Relaxed structures from a DFT study of these cases:
- C on O's site with added H near the interface of amorphous Al2O3 on amorphous In3GaZn2O8
- C on O's site near the interface of amorphous Al2O3 on amorphous In3GaZn2O8

They can include metastable forms and reference structures, such as a clean host or a free molecule. Learned potentials proposed many of the starting structures, and made any amorphous part.

A periodic cell (Al52CGa10In30O157Zn20), relaxed in r2SCAN:
270
Lattice="11 0 0 0 11 0 0 0 26.1985" pbc="T T T"
O 7.53 9.466 0.244
O 0.325 10.066 0.208
In 8.249 3.507 0.371
In 2.55 3.738 0.641
O 5.55 7.16 0.649
Zn 6.906 0.224 0.788
Zn 3.587 0.329 0.751
O 9.217 5.173 1.013
Ga 5.729 5.262 1.043
O 5.967 3.18 1.149
In 3.466 7.447 1.087
In 9.39 9.112 1.067
O 1.31 7.73 1.155
O 3.85 5.209 1.419
In 0.078 6.029 1.397
Zn 0.048 2.401 1.617
O 9.179 2.231 1.699
O 3.267 9.671 1.729
O 3.29 2.021 1.909
Zn 1.332 9.713 1.952
O 1.04 3.956 2.269
O 5.851 0.096 2.432
O 9.439 7.49 2.395
O 0.863 0.779 2.574
O 8.857 10.509 2.581
Zn 8.453 5.72 2.712
In 5.325 2.11 2.788
O 6.518 5.617 2.763
O 3.939 7.263 3.156
Zn 4.125 5.182 3.418
Ga 10.323 0.089 3.521
Ga 2.342 1.532 3.47
Zn 8.865 2.73 3.514
In 4.293 9.457 3.546
O 0.566 6.498 3.598
O 0.244 9.432 3.633
O 7.156 1.97 3.931
O 9.436 4.501 4.015
Ga 10.199 7.728 4.098
In 7.275 10.701 4.139
O 4.7 3.512 4.213
O 6.146 8.934 4.25
O 3.569 0.373 4.271
In 0.643 4.426 4.307
Zn 2.307 7.113 4.259
O 10.037 1.513 4.604
In 6.415 6.884 4.56
O 2.648 5.281 4.82
O 1.772 2.564 4.891
O 8.545 7.127 4.998
O 2.93 8.716 5.194
Zn 1.171 9.494 5.378
In 6.318 2.884 5.62
O 8.865 10.18 5.568
O 6.861 4.993 5.677
O 10.854 8.085 5.887
Zn 4.347 0.499 6.031
O 6.389 0.52 5.997
In 8.963 4.996 6.062
In 3.144 3.867 6.175
O 5.115 6.869 6.222
O 0.108 4.842 6.303
In 9.146 1.063 6.473
Zn 1.173 1.586 6.528
O 4.523 2.363 6.628
O 8.123 2.965 6.768
In 8.901 8.408 6.808
O 1.202 10.655 6.872
Zn 0.394 6.562 7.065
In 3.864 8.22 7.06
Zn 5.857 5.461 7.305
O 10.608 1.993 7.513
O 4.36 10.259 7.565
O 2.111 2.845 7.746
O 9.364 6.432 7.666
O 1.766 7.763 7.873
O 7.153 8.725 7.873
In 6.476 10.764 7.994
O 4.161 4.694 8.065
Ga 0.915 9.48 8.229
O 8.366 0.588 8.412
In 3.974 2.526 8.708
O 10.157 9.186 8.798
In 7.765 2.8 8.866
O 6.818 4.857 8.92
O 5.935 1.713 8.971
In 0.361 3.022 9.102
O 4.393 7.951 9.136
Zn 8.658 5.597 9.271
O 9.44 3.859 9.742
In 6.545 8.014 9.729
In 3.994 10.063 9.744
Zn 2.237 7.56 9.833
O 1.838 9.632 9.837
O 3.291 0.998 9.931
In 4.712 5.248 10.018
In 9.267 0.162 10.219
O 6.183 10.062 10.18
O 10.927 1.325 10.373
O 1.755 3.837 10.406
O 8.468 7.204 10.425
Ga 10.085 8.113 10.35
Zn 1.578 0.439 10.682
O 0.472 7 10.656
O 4.51 3.296 10.762
O 7.929 1.754 10.907
Zn 5.896 1.832 10.963
O 3.143 6.37 11.069
O 5.96 6.482 11.127
O 9.799 9.571 11.546
Ga 2.861 2.916 11.643
In 1.306 5.427 11.842
O 3.972 9.461 11.812
In 9.185 3.028 11.946
Zn 7.814 6.526 12.23
Zn 5.889 10.222 12.237
In 4.498 7.432 12.331
O 2.13 1.364 12.352
O 10.801 4.076 12.5
O 5.41 1.032 12.619
O 7.898 4.625 12.661
O 6.342 8.435 12.776
O 2.783 4.255 12.894
O 9.929 1.364 13.25
Ga 9.846 9.13 13.343
Ga 0.743 1.188 13.588
O 8.778 7.636 13.566
In 3.108 9.911 13.624
O 0.774 5.895 13.967
O 3.477 7.835 14.05
O 5.546 3.643 14.145
O 0.609 8.934 14.08
Ga 5.941 1.748 14.217
Al 7.262 4.152 14.223
Al 0.065 4.258 14.221
O 7.69 2.415 14.439
Zn 3.788 4.304 14.436
C 1.201 10.376 14.42
O 0.946 2.758 14.673
In 7.149 8.635 14.666
O 6.338 10.585 14.709
O 9.296 9.992 14.902
Al 0.748 7.277 15.005
In 9.155 1.155 15.252
O 9.635 4.434 15.264
O 7.265 5.59 15.345
O 4.063 5.769 15.83
Al 8.981 5.96 15.94
O 10.192 7.306 15.887
Al 3.692 7.623 15.859
O 5.269 1.547 15.995
O 5.651 7.674 15.959
O 3.297 9.414 16.141
O 1.962 6.931 16.192
O 3.038 3.521 16.252
Al 1.796 10.414 16.332
Al 6.208 0.082 16.392
Al 5.764 5.859 16.412
Al 9.722 8.992 16.38
Al 1.249 2.6 16.468
O 10.428 2.062 16.707
Al 2.385 5.211 16.688
O 8.052 8.473 16.671
O 7.889 0.419 16.838
O 2.086 1.083 16.784
O 0.72 4.329 16.945
Al 4.558 2.865 16.965
O 0.251 9.691 17.024
Al 9.81 3.675 17.238
O 5.725 4.192 17.221
O 5.582 9.84 17.449
O 8.895 5.244 17.566
Al 6.525 8.25 17.558
O 8.058 2.939 17.743
O 3.918 7.669 17.896
Al 3.955 9.412 17.939
O 6.613 6.401 17.979
Al 7.277 4.492 18.104
O 2.522 10.295 18.342
Al 7.913 1.315 18.359
O 2.549 5.319 18.437
O 4.169 2.056 18.457
Al 2.538 1.143 18.72
O 1.425 2.573 18.734
Al 0.803 9.638 18.767
Al 2.718 6.977 18.978
O 6.441 0.69 19.128
O 10.219 3.539 19.096
Al 1.113 4.382 19.08
O 1.315 8.003 19.166
O 6.837 8.538 19.291
O 10.122 9.114 19.336
O 9.282 0.953 19.403
Al 10.855 1.893 19.502
O 0.055 5.773 19.454
O 0.702 0.243 19.587
Al 7.207 6.815 19.727
O 7.485 4.754 19.868
Al 9.435 5.046 19.917
Al 10.643 7.45 19.924
Al 5.039 1.589 19.972
O 8.92 6.81 20.047
O 4.513 9.384 20.146
Al 6.306 10.03 20.235
Al 9.426 10.406 20.279
O 3.306 0.945 20.42
O 3.403 6.793 20.572
O 1.843 4.317 20.886
O 5.898 6.421 20.875
O 5.872 2.884 20.963
O 7.9 10.24 21.048
O 0.403 1.959 21.254
Al 6.101 4.675 21.321
Al 4.789 7.832 21.266
O 5.546 0.414 21.366
Al 3.743 10.495 21.43
Al 0.889 0.238 21.478
O 2.011 9.855 21.537
O 9.816 4.637 21.612
O 0.113 7.457 21.639
Al 2.917 5.518 21.663
O 10.337 10.466 21.767
O 6.117 8.784 22.04
Al 1.353 3.119 22.083
O 4.336 4.605 22.232
Al 6.468 1.718 22.281
Al 1.665 8.177 22.391
Al 0.07 5.771 22.52
O 3.565 8.279 22.586
Al 7.513 9.586 22.636
O 8.133 2.294 22.682
O 7.151 4.865 22.829
O 1.84 6.312 22.81
O 2.735 2.429 23.009
Al 8.79 4.092 22.961
O 0.612 4.061 23.329
O 3.95 10.916 23.266
O 0.976 0.459 23.428
Al 10.39 9.994 23.439
Al 4.111 3.414 23.52
O 8.928 8.897 23.469
O 7.01 0.091 23.576
O 5.555 2.397 23.685
O 9.772 5.889 23.758
Al 2.625 0.862 23.86
O 0.706 8.832 23.865
O 4.947 6.426 24.141
Al 8.47 1.454 24.238
Al 6.503 5.758 24.236
Al 4.093 7.904 24.203
Al 5.372 10.787 24.326
Al 9.192 7.376 24.415
O 9.791 0.311 24.581
O 9.313 3.36 24.593
O 5.322 9.096 24.84
O 7.504 7.105 24.854
Al 0.041 3.84 24.956
Al 0.501 0.604 25.344
O 3.976 3.382 25.304
O 2.767 8.038 25.346
O 2.322 0.599 25.539
Al 5.654 2.578 25.589
O 6.56 4.594 25.576
Al 0.979 8.409 25.62
O 7.424 1.776 25.651
O 5.155 0.752 25.816
O 10.223 7.762 25.794
Al 6.496 8.204 25.828
O 0.44 2.325 25.858
O 0.986 4.946 25.966

A periodic cell (Al52CGa10In30O157Zn20), relaxed in r2SCAN:
270
Lattice="11 0 0 0 11 0 0 0 26.1985" pbc="T T T"
O 0.324 10.067 0.22
O 7.529 9.466 0.254
In 8.242 3.507 0.391
In 2.551 3.742 0.656
O 5.543 7.163 0.653
Zn 6.907 0.225 0.8
Zn 3.587 0.332 0.766
O 9.218 5.175 1.018
Ga 5.728 5.267 1.054
In 3.463 7.452 1.099
In 9.388 9.111 1.084
O 5.967 3.182 1.16
O 1.309 7.73 1.162
O 3.851 5.215 1.428
In 0.082 6.026 1.421
Zn 0.05 2.401 1.635
O 9.181 2.234 1.71
O 3.269 9.673 1.741
O 3.291 2.026 1.916
Zn 1.334 9.716 1.963
O 1.039 3.961 2.282
O 5.852 0.1 2.439
O 9.448 7.488 2.409
O 0.869 0.779 2.584
O 8.862 10.513 2.589
Zn 8.455 5.724 2.721
In 5.326 2.112 2.802
O 6.521 5.627 2.769
O 3.941 7.27 3.166
Zn 4.135 5.195 3.427
Ga 10.328 0.086 3.536
Ga 2.346 1.535 3.48
Zn 8.873 2.74 3.527
O 0.578 6.506 3.613
O 0.253 9.434 3.645
In 4.299 9.463 3.558
O 7.163 1.977 3.933
O 9.445 4.512 4.024
Ga 10.208 7.732 4.114
In 7.281 10.708 4.149
O 4.71 3.525 4.218
O 6.157 8.938 4.248
O 3.584 0.387 4.279
In 0.654 4.434 4.324
Zn 2.318 7.124 4.285
O 10.05 1.522 4.604
In 6.426 6.895 4.577
O 2.661 5.291 4.831
O 1.785 2.574 4.896
O 8.554 7.14 5.013
O 2.949 8.729 5.213
Zn 1.184 9.497 5.393
In 6.333 2.896 5.623
O 8.885 10.187 5.565
O 6.869 5.007 5.684
O 10.867 8.093 5.899
Zn 4.359 0.511 6.043
O 6.4 0.522 5.999
In 8.974 5.011 6.073
In 3.164 3.877 6.18
O 0.12 4.857 6.316
O 5.138 6.902 6.253
In 9.168 1.071 6.474
Zn 1.195 1.59 6.532
O 4.544 2.377 6.631
O 8.143 2.974 6.755
In 8.914 8.424 6.826
O 1.224 10.663 6.882
Zn 0.409 6.577 7.083
In 3.888 8.257 7.093
Zn 5.873 5.478 7.319
O 10.629 2.008 7.508
O 4.369 10.295 7.595
O 2.134 2.848 7.743
O 9.379 6.449 7.673
O 1.79 7.779 7.884
O 7.171 8.747 7.906
In 6.487 10.779 8.005
O 4.177 4.708 8.073
Ga 0.951 9.497 8.25
O 8.387 0.593 8.402
In 3.993 2.538 8.714
O 10.189 9.204 8.812
In 7.788 2.807 8.854
O 6.845 4.842 8.912
O 5.952 1.721 8.958
In 0.391 3.034 9.097
O 4.402 8.013 9.178
Zn 8.663 5.613 9.275
O 9.469 3.873 9.718
Zn 2.282 7.579 9.842
In 6.568 8.076 9.784
In 4.038 10.105 9.812
O 1.875 9.65 9.859
O 3.304 1.034 9.965
In 4.745 5.235 10.029
In 9.283 0.16 10.212
O 6.214 10.123 10.234
O 10.939 1.338 10.365
O 1.809 3.834 10.391
O 8.497 7.225 10.418
Ga 10.122 8.118 10.357
Zn 1.583 0.445 10.692
O 0.513 7.008 10.654
O 4.553 3.29 10.769
Zn 5.933 1.793 10.946
O 7.956 1.76 10.879
O 3.177 6.377 11.082
O 5.98 6.486 11.095
O 9.826 9.579 11.549
Ga 2.897 2.892 11.633
In 1.355 5.422 11.829
In 9.218 3.046 11.887
O 4.036 9.509 11.89
Zn 7.836 6.54 12.207
In 4.53 7.452 12.326
O 2.137 1.362 12.358
O 10.85 4.069 12.444
Zn 5.926 10.251 12.442
O 7.94 4.641 12.599
O 5.45 1.116 12.658
O 6.415 8.376 12.729
O 2.821 4.232 12.894
O 9.918 1.354 13.214
Ga 9.858 9.142 13.343
Ga 0.733 1.177 13.563
O 8.838 7.618 13.566
In 3.139 9.903 13.704
O 0.79 5.888 13.961
O 3.508 7.815 14.067
O 0.621 8.935 14.083
Ga 5.921 2.011 14.167
O 5.667 3.861 14.182
Al 0.032 4.271 14.171
Al 7.506 4.248 14.258
O 7.71 2.455 14.44
Zn 3.85 4.426 14.4
C 1.204 10.383 14.428
O 0.891 2.759 14.636
O 6.256 10.388 14.638
In 7.16 8.491 14.664
O 9.306 9.995 14.905
O 9.479 4.503 15.024
Al 0.757 7.278 14.99
In 9.141 1.148 15.215
O 7.286 5.719 15.344
O 5.243 1.556 15.886
O 4.056 5.772 15.868
Al 9.006 5.981 15.932
O 10.216 7.309 15.9
Al 3.687 7.622 15.889
O 5.633 7.672 15.995
O 3.282 9.418 16.15
O 3.016 3.524 16.231
O 1.954 6.929 16.194
Al 6.151 0.044 16.257
Al 1.78 10.423 16.348
Al 1.22 2.612 16.405
Al 5.774 5.855 16.407
Al 9.727 8.994 16.376
O 10.395 2.066 16.684
Al 2.344 5.198 16.677
O 8.064 8.464 16.683
O 7.808 0.437 16.765
O 2.054 1.104 16.788
Al 4.548 2.862 16.921
O 0.651 4.322 16.869
O 0.238 9.702 17.044
O 5.743 4.175 17.194
Al 9.796 3.613 17.352
O 5.569 9.864 17.43
O 8.905 5.191 17.517
Al 6.523 8.268 17.555
O 8.053 2.915 17.794
O 3.897 7.679 17.911
O 6.623 6.386 17.987
Al 3.957 9.423 17.978
Al 7.274 4.483 18.108
Al 7.881 1.265 18.328
O 2.506 10.311 18.338
O 4.186 2.044 18.419
O 2.502 5.306 18.431
Al 2.542 1.165 18.701
O 1.409 2.578 18.769
Al 0.792 9.636 18.781
Al 2.699 6.966 18.977
O 6.439 0.665 19.155
O 10.211 3.522 19.154
Al 1.119 4.369 19.159
O 1.304 7.997 19.177
O 6.822 8.538 19.289
O 9.274 0.922 19.366
O 10.115 9.101 19.354
Al 10.849 1.868 19.536
O 0.04 5.755 19.48
O 0.681 0.227 19.624
Al 7.197 6.814 19.725
O 7.492 4.749 19.874
Al 10.637 7.443 19.939
Al 5.044 1.587 19.96
Al 9.421 5.041 19.969
O 8.911 6.804 20.056
O 4.496 9.391 20.131
Al 6.301 10.028 20.248
Al 9.425 10.399 20.287
O 3.313 0.957 20.399
O 3.393 6.777 20.57
O 1.843 4.313 20.921
O 5.89 6.416 20.875
O 5.868 2.882 20.963
O 7.897 10.239 21.057
O 0.391 1.954 21.283
Al 6.095 4.672 21.331
Al 4.776 7.83 21.258
O 5.53 0.414 21.377
Al 3.742 10.515 21.427
Al 0.876 0.229 21.508
O 9.813 4.633 21.649
O 2.015 9.863 21.553
Al 2.918 5.523 21.689
O 0.111 7.449 21.653
O 10.323 10.46 21.788
O 6.106 8.794 22.016
Al 1.346 3.11 22.116
O 4.334 4.6 22.244
Al 6.459 1.715 22.287
Al 1.66 8.18 22.405
Al 0.069 5.771 22.554
O 3.562 8.265 22.585
Al 7.502 9.583 22.642
O 8.125 2.293 22.693
O 7.145 4.865 22.838
O 1.838 6.314 22.832
O 2.736 2.421 23.021
Al 8.777 4.085 22.986
O 3.944 10.911 23.273
O 0.971 0.46 23.444
O 0.615 4.062 23.356
Al 4.109 3.409 23.534
O 8.911 8.889 23.479
Al 10.371 9.984 23.459
O 7.002 0.089 23.58
O 5.553 2.395 23.693
O 9.771 5.889 23.787
Al 2.622 0.855 23.877
O 0.698 8.832 23.875
O 4.939 6.422 24.144
Al 6.494 5.756 24.248
Al 4.089 7.903 24.208
Al 8.465 1.452 24.252
Al 5.367 10.788 24.335
Al 9.183 7.375 24.436
O 9.783 0.307 24.594
O 9.307 3.354 24.608
O 5.325 9.093 24.834
O 7.495 7.102 24.866
Al 0.034 3.841 24.98
O 3.974 3.381 25.316
Al 0.497 0.603 25.359
O 2.765 8.047 25.351
O 2.318 0.598 25.554
Al 5.651 2.577 25.601
O 6.555 4.593 25.585
Al 0.975 8.411 25.633
O 7.419 1.774 25.663
O 5.15 0.751 25.823
O 10.216 7.772 25.805
Al 6.492 8.207 25.838
O 0.434 2.324 25.872
O 0.986 4.947 25.983

A periodic cell (Al52CGa10In30O157Zn20, charge +1, net moment 1 μB), relaxed in r2SCAN:
270
Lattice="11 0 0 0 11 0 0 0 26.1985" pbc="T T T"
O 7.543 9.497 0.241
O 0.311 10.092 0.217
In 8.224 3.536 0.412
In 2.551 3.768 0.649
O 5.533 7.186 0.607
Zn 6.929 0.255 0.81
Zn 3.571 0.36 0.767
O 9.228 5.199 0.99
Ga 5.726 5.299 1.044
In 3.462 7.478 1.1
O 1.315 7.763 1.148
In 9.399 9.134 1.076
O 5.973 3.206 1.152
O 3.852 5.239 1.419
In 0.09 6.055 1.394
Zn 0.042 2.433 1.634
O 9.175 2.249 1.712
O 3.268 9.696 1.736
O 3.284 2.046 1.914
Zn 1.334 9.736 1.962
O 1.043 3.987 2.259
O 5.857 0.116 2.433
O 9.464 7.508 2.386
O 0.863 0.813 2.585
O 8.863 10.531 2.595
O 6.531 5.661 2.744
Zn 8.465 5.751 2.697
In 5.326 2.123 2.788
O 3.952 7.286 3.159
Zn 4.138 5.204 3.421
Ga 10.329 0.114 3.538
Ga 2.347 1.554 3.489
Zn 8.872 2.738 3.539
O 0.59 6.521 3.587
O 0.252 9.459 3.634
In 4.3 9.479 3.557
O 7.16 1.979 3.934
O 9.451 4.522 3.987
Ga 10.219 7.745 4.098
O 4.704 3.528 4.202
O 6.162 8.96 4.236
In 7.283 10.725 4.162
O 3.578 0.395 4.279
In 0.656 4.454 4.3
Zn 2.327 7.139 4.285
O 10.046 1.529 4.638
In 6.433 6.919 4.557
O 2.661 5.301 4.816
O 1.769 2.581 4.915
O 8.561 7.153 4.985
O 2.967 8.733 5.219
Zn 1.202 9.512 5.364
In 6.308 2.892 5.614
O 6.855 5.003 5.649
O 8.871 10.2 5.601
O 10.896 8.088 5.869
O 6.385 0.54 6.019
In 8.964 5.021 6.019
Zn 4.34 0.498 6.054
In 3.125 3.893 6.185
O 5.154 6.933 6.237
O 0.12 4.833 6.299
In 9.164 1.069 6.513
Zn 1.177 1.6 6.559
O 4.497 2.379 6.617
O 8.153 2.983 6.729
In 8.936 8.43 6.841
O 1.273 10.662 6.868
Zn 0.406 6.565 7.052
In 3.891 8.249 7.116
Zn 5.854 5.489 7.273
O 10.636 1.912 7.627
O 9.358 6.424 7.605
O 4.349 10.298 7.621
O 2.095 2.89 7.792
O 1.823 7.718 7.886
O 7.188 8.762 7.94
O 4.149 4.721 8.031
In 6.477 10.776 8.023
Ga 0.964 9.438 8.184
O 8.348 0.67 8.466
In 3.973 2.534 8.696
O 10.239 9.014 8.652
In 7.716 2.862 8.798
O 6.813 4.842 8.865
O 5.91 1.734 8.953
In 0.368 3.073 9.13
Zn 8.578 5.701 9.195
O 4.397 7.994 9.209
O 9.453 3.989 9.71
In 6.577 8.131 9.836
O 1.843 9.633 9.831
In 4.006 10.095 9.829
Zn 2.19 7.517 9.872
O 3.267 1.065 10.016
In 4.685 5.29 9.968
O 6.148 10.179 10.229
In 9.165 0.407 10.342
Ga 10.093 8.146 10.322
O 8.482 7.21 10.422
O 10.927 1.454 10.544
Zn 1.523 0.397 10.626
O 1.665 3.825 10.566
O 4.494 3.335 10.74
O 0.449 6.979 10.746
Zn 5.857 1.788 10.927
O 7.864 2.031 10.899
O 5.984 6.453 11.044
O 3.126 6.327 11.103
O 9.526 9.649 11.285
Ga 2.904 2.804 11.626
In 8.984 3.518 11.76
O 4.019 9.492 11.919
In 1.357 5.392 11.993
Zn 7.943 6.83 12.329
In 4.585 7.397 12.285
O 2.044 1.274 12.367
Zn 5.787 10.273 12.573
O 5.399 1.181 12.66
O 6.415 8.375 12.711
O 10.757 3.538 12.764
O 8.11 4.961 12.907
Ga 0.388 1.749 12.976
O 2.763 4.062 13.004
O 9.862 0.735 13.134
Ga 9.843 9.755 13.162
O 8.938 8.028 13.524
In 2.715 9.545 13.497
C 0.645 9.247 13.616
O 3.449 7.509 13.945
O 0.53 5.643 13.961
Ga 6.038 2.007 14.147
O 7.85 2.369 14.287
O 5.846 3.871 14.299
Zn 4.009 4.373 14.326
Al 7.714 4.228 14.5
Al 10.974 4.041 14.591
In 7.274 8.599 14.627
O 6.328 10.437 14.61
O 0.477 8.496 14.747
O 0.62 2.332 14.763
O 9.323 10.063 15.062
Al 0.629 6.81 15.226
In 9.262 1.144 15.3
O 9.375 4.024 15.429
O 7.395 5.694 15.553
O 3.178 9.399 15.626
O 4.125 5.704 15.838
Al 3.692 7.582 15.763
O 5.32 1.575 15.868
O 5.662 7.664 15.935
Al 10.088 8.878 16.102
Al 6.143 0.048 16.235
O 3.098 3.404 16.2
O 2.038 6.779 16.201
O 10.231 7.056 16.262
O 0.77 4.314 16.354
Al 5.795 5.83 16.406
Al 1.274 2.499 16.475
Al 2.48 5.069 16.609
Al 8.623 6.455 16.641
Al 2.057 10.313 16.552
O 8.167 8.256 16.681
O 7.774 0.431 16.785
O 2.148 1.007 16.778
Al 4.601 2.809 16.933
O 10.456 1.972 17.016
O 0.429 9.708 16.999
Al 9.633 3.576 17.252
O 5.705 4.187 17.3
O 5.516 9.834 17.371
Al 6.532 8.29 17.491
O 8.866 5.154 17.812
O 7.988 2.861 17.856
O 3.885 7.705 17.857
O 6.694 6.431 17.966
Al 7.201 4.392 18.235
O 2.696 10.196 18.261
Al 7.869 1.188 18.354
O 4.241 1.977 18.428
O 2.466 5.233 18.375
Al 4.181 9.329 18.41
O 1.496 2.636 18.567
Al 2.575 1.133 18.699
Al 0.826 9.609 18.754
Al 2.684 6.904 18.898
O 10.293 3.552 19.062
O 6.448 0.58 19.211
Al 10.863 1.84 19.233
Al 1.13 4.343 19.231
O 1.336 7.985 19.153
O 6.778 8.567 19.255
O 10.176 9.131 19.345
O 0.857 0.274 19.428
O 9.299 0.875 19.35
O 0.088 5.776 19.482
Al 7.19 6.844 19.744
Al 9.432 5.061 19.843
O 7.435 4.757 19.947
Al 10.66 7.458 19.922
Al 5.063 1.552 19.989
O 8.917 6.842 19.971
O 4.514 9.367 20.183
Al 6.348 10.011 20.347
Al 9.422 10.383 20.286
O 3.324 0.92 20.402
O 3.406 6.763 20.515
O 1.875 4.287 20.909
O 5.894 6.427 20.888
O 5.874 2.85 20.979
O 0.457 1.972 21.082
O 7.936 10.225 21.11
Al 6.099 4.66 21.349
Al 4.782 7.782 21.319
Al 0.933 0.279 21.394
O 5.521 0.384 21.415
O 2.021 9.865 21.492
Al 3.746 10.512 21.496
O 9.795 4.678 21.568
O 0.091 7.485 21.64
Al 2.925 5.519 21.659
O 10.397 10.495 21.712
O 6.137 8.8 21.994
Al 1.315 3.082 22.081
O 4.343 4.605 22.225
Al 6.479 1.697 22.323
Al 1.646 8.198 22.385
Al 0.049 5.785 22.495
O 3.559 8.299 22.573
O 8.139 2.315 22.684
Al 7.513 9.595 22.703
O 7.149 4.878 22.842
O 1.827 6.321 22.775
Al 8.795 4.13 22.945
O 2.728 2.449 23.004
O 0.562 4.049 23.302
O 3.92 10.927 23.303
O 0.972 0.513 23.368
Al 10.43 10.065 23.405
Al 4.108 3.421 23.523
O 8.967 8.942 23.473
O 6.977 0.108 23.576
O 5.547 2.401 23.697
O 9.758 5.907 23.739
Al 2.598 0.894 23.871
O 0.728 8.883 23.855
O 4.964 6.474 24.051
Al 6.509 5.791 24.238
Al 4.095 7.937 24.208
Al 8.531 1.565 24.27
Al 9.209 7.407 24.41
Al 5.359 10.829 24.356
O 9.809 0.362 24.564
O 9.302 3.382 24.593
O 7.509 7.153 24.831
O 5.336 9.124 24.819
Al 0.033 3.867 24.959
O 3.971 3.405 25.304
O 2.77 8.06 25.339
Al 0.483 0.634 25.38
O 2.295 0.615 25.542
Al 5.65 2.6 25.601
O 6.549 4.637 25.581
Al 0.982 8.441 25.618
O 7.427 1.804 25.655
O 5.144 0.784 25.84
O 10.239 7.782 25.784
Al 6.506 8.242 25.828
O 0.424 2.356 25.866
O 0.995 4.974 25.947
